Simulation summary

*SiH2Br2 → *SiHBr2 + *H on t-MoSi2(112) (tetragonal phase, Si-terminated) was studied in RPBE//rev-vdW-DF2, where its transition-state energy relative to the gas-phase reactant equals 0.61 eV.
Within HSE06 ΔSCF on r2SCAN geometries, a complex of an O vacancy defect and O-site F in HfZrO4 (Pc, #7) (polar orthorhombic phase, Hf and Zr in alternate (001) planes, charge -3, on the O site with 2 Hf at 2.04 to 2.13 Å and 1 Zr at 2.17 Å and the O site with 2 Zr at 2.04 to 2.16 Å and 1 Hf at 2.13 Å, atom: Zr with 5 O at 2.21 to 2.75 Å, 1 F at 2.23 Å and 1 Zr at 3.04 Å, 1.7 Å from the defect) (remark: such values missed their lab check, which had only other elements) is found to have a Zr 3d binding energy shift with respect to the pristine bulk of -3.86 eV.
Within r2SCAN+rVV10//rev-vdW-DF2, the reaction N2O* → NO* + N* on Ru(0001) precovered with 1.9 (EtCp) per nm² (1.59 nm² cell) (remark: not checked against measurements) is found to have an energy of reaction with all species adsorbed separately of -1.84 eV.
the reaction Rh(cod)Cp(g) + 13 (CH3)2NNH2(g) → Rh(s) + 13 CH3NCH2(g) + 13 HCN(g) + 43/2 H2(g) (cod: 1,5-cyclooctadiene) was studied in RPBE//rev-vdW-DF2 (remark: this method missed its lab check, putting depositions too far uphill), where its ΔE_elec of reaction equals 18.05 eV, its Gibbs reaction energy at 200 °C, all gases at 1 bar each equals -11.78 eV, its Gibbs reaction energy at 300 °C, all gases at 1 bar each equals -16.69 eV and its Gibbs reaction energy at 400 °C, all gases at 1 bar each equals -21.66 eV.
gaseous W(PF3)2⁺ (cation of: bis(trifluorophosphine)tungsten) was studied in ωB97M-V//ωB97X-D3(BJ) (remark: a ground state's spin is unsure), where its lowest-energy spin multiplicity equals 4.
Within RPBE//r2SCAN+rVV10, the reaction O-H* + MoO2Cl2 → O-MoO2Cl* + HCl (first ligand exchange) on hydroxylated hexagonal La2O3(0001) at a coverage of 10.0 OH per nm² (1.20 nm² cell) (remark: not checked against measurements) is found to have a reaction energy with both reactants and products at infinite separation of -0.69 eV, a reaction energy at the most stable site found, from separated reactants to separated products of -0.52 eV, an E(adsorbed products) − E(separated reactants), before desorption of -0.76 eV and a product desorption energy of 0.08 eV.
Within PBEsol (partly with r2SCAN force constants) + T-matrix and Boltzmann transport, B-site Fe in cubic BN (neutral, 5 unpaired electrons, 1e20 defects/cm³) (remark: the same calculation in r2SCAN missed its lab check; leaves out scattering by the defect's spin or reorientation) is found to have a mean defect scattering rate of 3 THz phonons of 0.65 ns⁻¹, a mean defect scattering rate of 4 THz phonons of 3.0 ns⁻¹, a mean defect scattering rate of 6 THz phonons of 100 ns⁻¹, a mean defect scattering rate of 8 THz phonons of 310 ns⁻¹, a mean defect scattering rate of 12 THz phonons of 81 ns⁻¹ and a mean defect scattering rate of 16 THz phonons of 110 ns⁻¹.
Ni adatom on free-standing monolayer 2H-MoTe2 was studied in HSE06 (remark: the same atoms are lower as another defect; a hybrid suits the metal reservoir poorly; not checked against measurements), where its formation energy of the neutral defect relative to bulk fcc Ni equals 1.69 eV.
Within HSE06 + Boltzmann transport with a constant mean free path, gamma-CuTi-type ZrAg (r2SCAN structure) (remark: the same calculation in r2SCAN missed its lab check) is found to have an apparent carrier concentration from the magnitude of the mean Hall coefficient at 295 K of 5.59 ×10²² cm⁻³ and a ratio of Hall mobility to mean free path (in nm) at 295 K of 0.802 cm²/(V s).
A complex of a Si vacancy defect and Ge-site B in zinc-blende SiGe (an ordered alloy, charge 0, spin 1/2, about Cs symmetry, nucleus: Si with 4 Ge at 2.39 to 2.43 Å, 5.95 Å from the atom with the most spin, mean of 2 alike) was studied in HSE06, where its ∫(ρ↑ − ρ↓) dV over the atom's Voronoi cell equals 0.031 electrons, its Ns↑ − Ns↓ in the atom's PAW sphere equals 0.002 electrons and its atomic p spin population ρp (PAW sphere) equals 0.012 electrons.
Within RPBE//rev-vdW-DF2, MoI2 adsorbed on Mo(321) (remark: the same calculation in rev-vdW-DF2 missed its lab check; some starts fell apart, so it may be short-lived) is found to have a formation energy E_f with respect to solid molybdenum and gaseous HI and H2 of -4.01 eV.
Within optB88-vdW//r2SCAN+rVV10, a full inhibitor layer of (dimethylamino)trimethylsilane (bound by SiMe3(NMe2) → SiC5H14N* + ½ H2) on clean Cu(100) (1.01 nm² cell, 2.0 molecules per nm²) (remark: r2SCAN+rVV10 missed its lab check on layers' densities and losses; the full layer is unfavourable at 200 °C and 100 Pa) is found to have a mean per-molecule reaction energy (ΔE) of -0.21 eV and a reaction energy for reinstating the most weakly bound molecule in the layer of -0.19 eV.
gaseous Cu(acac)(NH3)⁺ (cation of: (acetylacetonato)(ammine)copper) was studied in ωB97M-V//ωB97X-D3(BJ), where its lowest-energy spin multiplicity equals 2.
O-site S in baddeleyite-type HfO2 (charge +3, spin 1/2, on the O site with 3 Hf at a mean 2.08 Å, about C1 symmetry, nucleus: Hf with 7 O at 2.09 to 2.25 Å and 1 S at 2.61 Å, 2.61 Å from the atom with the most spin) was studied in r2SCAN on HSE06 geometries (remark: this charge is never the stable one), where its ∫(ρ↑ − ρ↓) dV over the atom's Voronoi cell equals 0.002 electrons.
Within r2SCAN + Landauer transport, the bcc W(110)/N-terminated NaCl-type TiN(111) (7 atomic layers)/bcc W(110) stack (listed from the bottom up, matched at 10:9:10 surface cells, strained by up to 1.3%, close-packed rows parallel) (remark: this method missed its lab check on sharp joins of pure metals; an idealized interface) is found to have a RA of 2.41 fΩ m², an average probability of electron reflection of 66.2 % and a Landauer conductance per unit cross-sectional area of 0.2750 ×10¹⁵ S/m².
F on O's site next to a vacancy of Ga in β-Ga2O3 (C2/m) (charge -1, spin 1/2, on the Ga site with 4 O at a mean 1.84 Å and the O site with 3 Ga at a mean 1.91 Å, about Cs symmetry, nucleus: Ga with 4 O at 1.83 to 1.87 Å, 3.23 Å from the atom with the most spin, mean of 2 alike) was studied in r2SCAN on HSE06 geometries (remark: the isotropic part lacks core polarization; in a test radical the isotropic part was over 25% off the all-electron value), where its Fermi contact term for ⁶⁹Ga equals -3.38 MHz and its b(⁶⁹Ga) (axial hf term, A∥ = a + 2b) equals 0.41 MHz.
Within rev-vdW-DF2, HCl* → Cl* + H* on Ni-terminated δ-Ni2Si(100) (b < a < c setting) (remark: this method missed its lab check; the saddle is mainly another motion than the bond's breaking) is found to have an activation energy from the adsorbed reactant of 0.05 eV and a transition-state energy relative to the gas-phase reactant of -0.43 eV.
Within ωB97M-V/SMD//B3LYP-D4 with 12 explicit outer waters, the ionization of [RuO(OH)4] in water to its conjugate base [RuO3(OH)(H2O)]⁻ and H⁺ (remark: this method missed its lab check; the method's mean absolute error on like measurements is 1.6 log units; a structure keeps a stray imaginary mode) is found to have an acidity constant pK_a at 25 °C of 4.6 and a standard Gibbs free energy of reaction at 25 °C of 26.1 kJ/mol.
Interstitial Mo in zinc-blende ZnTe was studied in r2SCAN+rVV10, where its Bader charge on Mo for defect charge state q = +3 equals 0.91 e, its Bader charge on Mo for defect charge state q = +1 equals 0.53 e and its Bader charge on Mo for defect charge state q = 0 equals 0.35 e.
An O atom (bonded to 3 In; 3.16 Å from the defect) at interstitial H (charge -1; as a hydroxyl; nearest metals In at 2.5 Å, In at 2.7 Å, Zn at 2.8 Å, Zn at 2.8 Å and In at 2.9 Å) in amorphous indium gallium zinc oxide with an atomic ratio of In:Ga:Zn = 2:1:1 was studied in r²SCAN (remark: not checked against measurements; a learned potential made the glass; the structure isn't a minimum in HSE06; metals trap two of the electrons, and in HSE06 such forms are almost never as stable as charge +1; includes a lasting rearrangement of the glass; without the cell's charged background, about 0.2 eV higher per unit of positive charge; with the core hole its sign may differ), where its initial-state O 1s core-level binding energy shift relative to the O average in the defect-free film equals -0.28 eV and its ΔEB(O 1s, initial state) with respect to the same site in the defect-free cell equals -0.01 eV.
a Si vacancy near the interface of pseudomorphic Si0.75Ge0.25 on Si(001) (3.4 Å into the Si0.75Ge0.25 from interface 1, at a site bonded to 4 Si) was studied in TASK (remark: one site in one model; one charge is only metastable; the same calculation in HSE06 missed its lab check), where its ε(+2/+1) − E_VBM, Si0.75Ge0.25 equals -0.35 eV.
Within GGA-PBEsol, the [1-10] asymmetric tilt boundary Σ9 (111)/(-1-15) in fcc-Ag (remark: the same calculation in r2SCAN missed its lab check; may depend on the cell's size) is found to have an EGB of 0.503 J/m2.
the gas-phase dissociation MoO2(NMe2)⁺ → MoO(NMe2) + O⁺ was studied in ωB97M-V//ωB97X-D3(BJ) (remark: not checked against measurements), where its energy of dissociation at 0 K equals 12.21 eV.
An In atom (neighbours O at 2.08, 2.12, 2.18, 2.21, 2.27 and 2.29 Å; nearest metal Zn at 3.11 Å; 3.53 Å from the defect) at an O vacancy (charge +1; the missing O was bonded to 2 In and 2 Zn; nearest metals Zn at 2.0 Å, In at 2.1 Å, In at 2.4 Å, Zn at 2.8 Å and In at 3.4 Å) in amorphous indium gallium zinc oxide with an atomic ratio of In:Ga:Zn = 2:1:3 was studied in HSE06 on r2SCAN geometries (remark: not checked against measurements; a learned potential made the glass; it may ionize in a larger cell; this method's Ga and In couplings were 30 to 70% too small in two measured radicals; the isotropic part lacks core polarization; this form is never the stable one in HSE06), where its isotropic hyperfine constant A_iso of ¹¹⁵In equals 113 MHz, its principal hyperfine parameter Aii of ¹¹⁵In (smallest in magnitude) equals 112 MHz, its principal hyperfine parameter Aii of ¹¹⁵In (second largest in magnitude) equals 113 MHz and its ¹¹⁵In hyperfine interaction along the principal axis of strongest coupling equals 114 MHz.